DFT results

transition-state theory on r2SCAN+rVV10 run on OH-terminated amorphous HfO2 (6.7 OH nm⁻²), tetrakis(dimethylamido)hafnium adsorbed on a full inhibitor layer of imidazole (bound by imidazole + OH* → C3H3N2* + H2O; 3.3 per nm²), less one molecule per cell,, A = 1.19 nm² per cell (remark: not checked against measurements; a better pose may have been missed; one patch of a glass that a learned potential made; with estimated vibrations) finished: Arrhenius activation energy of molecular desorption at 250 °C = 1.15 eV, log10 of the frequency factor for molecular desorption in s⁻¹ at 250 °C = 19.1, log10 of the rate coefficient for molecular desorption in s⁻¹ at 150 °C = 5.3, log10 of the rate coefficient for molecular desorption in s⁻¹ at 250 °C = 8.0, log10 of the rate coefficient for molecular desorption in s⁻¹ at 350 °C = 9.8
optB88-vdW//r2SCAN+rVV10 run on OH-terminated amorphous SiO2 (4.1 OH nm⁻²), reaction [C7H5O2]* + Ru(tmm)(CO)3 → [C7H5O2]Ru(tmm)(CO)2* + CO (Ru(tmm)(CO)3 = tricarbonyl(trimethylenemethane)ruthenium) at a full inhibitor layer of benzoic acid (bound by PhCOOH + OH* → C7H5O2* + H2O; 3.4 per nm²), less one molecule per cell,, A = 1.45 nm² per cell (remark: not checked against measurements; an unconfirmed saddle; one patch of a glass that a learned potential made; the slab has a lower form) finished: transition-state level, with the zero of energy at the separated reactants = 0.64 eV, energy barrier with respect to the adsorbed state = 1.72 eV
RPBE//r2SCAN+rVV10 run on TiN(111), with a full layer of O in the places of the next N, and H on one O in three, carrying the product of O-H* + Ru(tmm)(CO)3 → O-Ru(CO)3(tmm·H)*, reaction Ru(CO)3(tmm·H)* + H2 → RuH(CO)3(tmm·H)* + H* (with that H on an atom that held the fragment), A = 0.93 nm² per cell (remark: not checked against measurements; from a constrained structure, not a true saddle; the precursor's own reaction is doubtful; the reference surface relaxed to a lower form) finished: energy barrier with respect to the adsorbed state = 0.01 eV, transition-state level, with the zero of energy at the separated reactants = 0.04 eV